Task: estimate the PET-OMAD-S (machine-learned potential) result for the (110) facet of Sc8RuCu2 [C2/m] (4.5 Å film).
Answer: surface energy 1.3 J/m2

Q: What does PET-OMat-S (machine-learned potential) give for the (001) surface of NiCu [C2/m] (8.5 Å film)?
A: The surface energy is 2.0 J/m2.

Task: estimate the r2SCAN result for a sulfur substitutional on nitrogen (S_{N}) (3-fold site) in a sheet of W2N3 (1 in 21) (remark: doubtful).
Answer: work function 7.2 eV

Task: estimate the PBEsol result for a neutral missing molybdenum atom (v_{Mo}) in TaNb2W2Mo [Amm2] (24-atom cell, from the pure elements).
Answer: defect formation energy 3.8 eV